Calculated properties

Within r²SCAN+rVV10, a polar o-phase (Pca21) ZrO$_2$ (011) film with 8 layers of metal ions and vacuum on both sides (polarization along c, 2 F⁻ adsorbed on the positive surface and 2 O replaced by F on the negative surface per 38 Å² cell) (remark: not checked against measurements; it may have no barrier to the lower form; only metastable) is found to have a vacuum-level shift on going from the negatively to the positively polarised face of 0.30 eV.

Within LAK on r²SCAN geometries, a Ga atom (bonded to 4 O; 3.27 Å from the defect) at an O vacancy holding two H (charge 0; as two H on metals; the missing O was bonded to 2 In and 1 Zn; nearest metals In at 2.0 Å, Zn at 2.1 Å, In at 2.1 Å, Zn at 3.6 Å and Zn at 3.6 Å) in amorphous InGaZnO4 of low density (5.53 g/cm³) (remark: such values missed their lab check; a learned potential made the glass) is found to have a C_Q (e²qQ/h) of ⁷¹Ga of -21.1 MHz.

cyclo[CH(SiCl$_3$)CHCHCHCH] on Si-terminated IrSi(011) (axes b < a < c) was studied in r²SCAN+rVV10//rev-vdW-DF2 (remark: the same calculation in rev-vdW-DF2 missed its lab check), where its chemisorption or physisorption energy (negative if bound) equals -2.22 eV and its formation energy relative to HCl(g), SiH$_4$(g), CH$_4$(g) and H$_2$(g) equals 1.86 eV.

Within ωB97X-D3(BJ), gaseous Ni(CO)2(N2)⁺ (doublet, cation of: dicarbonyl(dinitrogen)nickel) is found to have a Ni Hirshfeld charge of 0.31 e, a Hirshfeld charge on each CO ligand of 0.25 e, a Hirshfeld charge on the dinitrogen ligand of 0.20 e, a Hirshfeld N$_α$ − N$_β$ for the Ni atom of 0.94, a net spin population on each carbon monoxide ligand by Hirshfeld partitioning of 0.02 and a Hirshfeld spin population on the dinitrogen ligand of 0.02.

Within r²SCAN-D4//ωB97X-D3(BJ), the O-atom transfer Co(CO)2(NO)(g) + N2O(g) → CoO(CO)2(NO)(g) + N2(g) (remark: the same calculation in ωB97M-V missed its lab check on transition metals' reaction enthalpies; spin-contaminated; a species has a lower, rearranged form) is found to have a ΔH$_r$(T = 298 K) of -77.3 kJ/mol.

Within rev-vdW-DF2 on r²SCAN+rVV10 geometries, the reaction Si-O + H2O → Si-OH + H-O of one molecule with one Si-O bond in amorphous phase of Na$_2$Si$_2$O$_5$ (averaged over 3 representative bonds) (remark: barely checked against measurements; a learned potential made the glass; probably about 0.2 eV too low, to judge by coupled cluster on molecules; the search is unsure in glasses with a metal; at some sites the attacked bond doesn't fully break; at some sites it includes a lasting rearrangement of the glass; at some sites a higher saddle may lie on the way) is found to have a transition-state energy relative to the gas-phase molecule and pristine glass of 1.15 eV.

Within r²SCAN-D4//PBE0-D3(BJ), the gas-phase reaction Zr(OEt)4 → Zr(OH)(OEt)3 + C2H4 (remark: not checked against measurements) is found to have a 298 K reaction enthalpy of 69.9 kJ/mol.

the polar dissociation of an isolated HfCl$_3$(NH$_2$) molecule to HfCl$_2$(NH$_2$)⁺ and Cl⁻ by electron impact was studied in CCSD(T)//ωB97X-D3(BJ) (remark: not checked against measurements), where its thermodynamic threshold energy at 0 K equals 8.84 eV.